Simulation summary

gas-phase dissociation Si(vinyl)F⁺ → Si(vinyl)⁺ + F by ωB97M-V//ωB97X-D3(BJ) (remark: not checked against measurements) → dissociation energy at 0 K 4.16 eV
RhH2F⁺(g) dissociating from its rearranged geometry to RhH2(g) and F⁺(g) by ωB97M-V//ωB97X-D3(BJ) (remark: not checked against measurements; a ground state's spin is unsure) → dissociation energy at 0 K 11.77 eV
gas-phase dissociation ZrCp(OH)3⁻ → Zr(OH)3 + Cp⁻ by ωB97M-V//ωB97X-D3(BJ) (remark: not checked against measurements; the ion is at best metastable) → dissociation energy at 0 K 1.69 eV
gas-phase dissociation TiF4(PH3)⁺ (in loosely held pieces) → TiF3(PH3) + F⁺ by ωB97M-V//ωB97X-D3(BJ) (remark: not checked against measurements) → dissociation energy at 0 K 13.10 eV
gas-phase dissociation P(vinyl)2⁻ → P(vinyl) + C2H3⁻ by ωB97M-V//ωB97X-D3(BJ) (remark: not checked against measurements) → dissociation energy at 0 K 3.78 eV
the gas-phase dissociation MoCp(OMe)⁺ → Mo(OMe)⁺ + Cp by ωB97M-V//ωB97X-D3(BJ) (remark: not checked against measurements) → dissociation energy at 0 K 5.31 eV
gas-phase dissociation CHF2OCH3⁻ (in loosely held pieces) → CH3OCHF⁻ (rearranged) + F, parent molecule: difluoromethyl methyl ether by ωB97M-V//ωB97X-D3(BJ) (remark: not checked against measurements; the ion is at best metastable) → dissociation energy at 0 K 2.29 eV
unimolecular decomposition of isolated AsO2H⁺ to O and a rearranged As(O)H⁺ ion by ωB97M-V//ωB97X-D3(BJ) (remark: not checked against measurements; unsure, as CCSD(T) disagrees) → dissociation energy at 0 K 0.16 eV